Task: estimate the r2SCAN+rVV10 with HSE06 band edges result for Fm-3m Al(100) on P4/nmm LaOCl(001) (remark: this method failed a lab check: a barrier's change between two metals on one substrate).
Answer: electron injection barrier 1.83 eV and hole injection barrier 3.77 eV

Q: What does r2SCAN+rVV10 give for Fd-3m TiW(111) [bcc (111)] on R-3m CdCl2(0001) (remark: this method failed a lab check: work of separation)?
A: The interface separation energy is 1.55 J/m².

Q: What does r2SCAN+rVV10 with HSE06 band edges give for 1L-MoO3/1L-PdSe2 (remark: unreliable, as it has next to no gap; this method failed a lab check: barrier for holes)?
A: The valence band discontinuity ΔE_v (positive if higher in PdSe2) is 2.26 eV.

Q: What does r2SCAN+rVV10 give for a Ta(100)/MnIr(110) junction?
A: The interface separation energy is 4.75 J/m², the shortest interatomic distance across the interface is 2.40 Å and the contact potential difference Φ(Ta) − Φ(MnIr) is -1.01 eV.

Task: estimate the r²SCAN result for NdPtAl (Pnma).
Answer: density 9.71 g/cm^3, formation energy ΔE_cp relative to the most competing phases -40 meV atom⁻¹ and density of states at the Fermi level 0.58 per eV per atom

Task: estimate the r2SCAN+rVV10 with HSE06 band edges result for MoP(10-10) deposited on In2O3(100) (remark: this method failed a lab check: a barrier's change between two metals on one substrate).
Answer: electron injection barrier -0.0673 eV and hole injection barrier 2.67 eV

Task: estimate the r2SCAN+rVV10 result for P63/mmc Dy(0001) on Pnma TiSi(001).
Answer: interface separation energy 3.11 J/m², shortest interatomic distance across the interface 2.87 Å and contact potential difference Φ(Dy) − Φ(TiSi) -0.691 eV

Q: What does r²SCAN give for a Mg/InAs(100) stack?
A: The specific interfacial energy is -0.521 J/m².

Q: What does r2SCAN+rVV10 with HSE06 band edges give for GeSe(100)/CuSbS2(001)?
A: The valence band discontinuity ΔE_v (positive if higher in GeSe) is 0.735 eV and the conduction band discontinuity ΔE_c (positive if higher in GeSe) is 0.427 eV.

Task: estimate the r²SCAN result for LaCuBeSi2S7 (P31).
Answer: magnetic moment per atom 0.00 Bohr magnetons per atom

Q: What does r2SCAN+rVV10 with HSE06 band edges give for CaF2(110)/Ca2Nb2O7(110)?
A: The valence band discontinuity ΔE_v (positive if higher in CaF2) is -3.59 eV and the conduction band discontinuity ΔE_c (positive if higher in CaF2) is 2.98 eV.

Task: estimate the r2SCAN with HSE06 band edges result for a ZrSi2/InP(100) stack (remark: this method failed a lab check: a barrier's change between two contacts on one III–V crystal; this method failed a lab check: a barrier's change between two nitrides or other such compounds on Si or Ge).
Answer: electron injection barrier 0.292 eV and hole injection barrier 1.04 eV

Task: estimate the r2SCAN+rVV10 with HSE06 band edges result for Pmmn Cu3Ge(100) on P42/mnm ZnF2(100) (remark: this method failed a lab check: a barrier's change between two metals on one substrate).
Answer: electron injection barrier 1.62 eV and hole injection barrier 4.54 eV

Q: What does r2SCAN+rVV10 give for Fm-3m Pt(111) on I4/mcm Ta2Ni(101), fit 3?
A: The interface separation energy is 6.03 J/m², the shortest interatomic distance across the interface is 2.48 Å and the contact potential difference Φ(Pt) − Φ(Ta2Ni) is 1.34 eV.

Q: What does r2SCAN+rVV10 with HSE06 band edges give for Xe(110)/RbLaSe2(10-14), fit 2?
A: The valence band discontinuity ΔE_v (positive if higher in Xe) is -3.13 eV and the conduction band discontinuity ΔE_c (positive if higher in Xe) is 0.973 eV.

Q: What does r²SCAN give for a (100)-oriented surface of Zr3Re3OsBe2 (P4322, #95)?
A: The work function is 4.18 eV.

Q: What does DD-RSH-CAM with spin-orbit coupling give for Li3Zn2Be8B3O16 (P-4, #81)?
A: The calculated VBM–CBM gap is 9.59 eV.

Task: estimate the r2SCAN+rVV10 with HSE06 band edges result for LiBr(100)/BaMoO4(001).
Answer: valence band discontinuity ΔE_v (positive if higher in LiBr) 1.63 eV and conduction band discontinuity ΔE_c (positive if higher in LiBr) 2.23 eV

Task: estimate the r2SCAN+rVV10 result for a Hf2Si(101)/cubic ZnS(110) junction.
Answer: shortest interatomic distance across the interface 2.42 Å and interface dipole barrier -1.23 eV

Q: What does r2SCAN+rVV10 with HSE06 band edges give for Cu(001) in contact with GeO2(110) (rutile type)?
A: The electron injection barrier is 1.16 eV.

Q: What does r²SCAN give for the (211) surface of T2-Ta5SiB2 (I4/mcm)?
A: The surface energy σ is 3.22 J/m².

Task: estimate the r2SCAN+rVV10 result for a LaZn5(10-10)/CdF2(111) junction (remark: this method failed a lab check: work of separation).
Answer: interface separation energy 1.92 J/m²

Q: What does r2SCAN+rVV10 give for Fd-3m MgCu2(100) on P42/mnm SnO2(100) (remark: this method failed a lab check: work of separation)?
A: The interface separation energy is 2.48 J/m².

Q: What does r2SCAN+rVV10 give for Ni(111) on WO3(−101) (monoclinic tungsten trioxide structure) (remark: this method failed a lab check: a work of adhesion's change between two substrates)?
A: The work of interfacial separation per unit area is 0.960 J/m², the W_ad (capped at 2γ_metal) is 0.962 J/m² and the Young's contact angle is 128 deg.